Calculated properties

According to MGGAC, orthorhombic Ni<sub>5</sub>V in Cmmm (ε_[001] = +3%, uniaxial) has a mean density of states in a window of roughly ±0.2 eV centred on E<sub>F</sub> of 1.023 states/eV per atom.

According to HSE06 hybrid DFT, orthorhombic PdIr<sub>3</sub> in Pmmn (using the Co<sub>3</sub>Pd cell parameters) has a mean density of states in a window of roughly ±0.2 eV centred on E<sub>F</sub> of 1.064 states/eV per atom.